Computed values

F-doped silicon oxide (SiOF) with 7 at.% F (amorphous Si₃₆F₈O₆₈ model), reaction Si-F + NH3 → Si-NH2 + HF of one molecule with one Si-F bond, site-averaged over 3 representative bonds
functional: r2SCAN+rVV10
remark: this method missed its lab check on reaction energies; the glass is a bond-switching model
overall reaction energy from the separated molecule and glass to the reacted glass and gaseous by-product (negative if exothermic): 0.78 eV

hydroxylated m-ZrO₂(1̄11) with 4.5 × 10¹⁴ bridging OH/cm², reaction O-H* + Hf(NEtMe)4 → O-Hf(NEtMe)3* + HNEtMe (Hf(NEtMe)4 = tetrakis(ethylmethylamido)hafnium), lateral cell area: 1.33 nm²
functional: HSE06-D3(BJ)//r2SCAN+rVV10
remark: not checked against measurements
reaction energy from the separated reactants to the adsorbed products: -4.97 eV
ΔE_rxn (separated reactants → separated products): -3.52 eV
byproduct desorption energy, E_des: 1.45 eV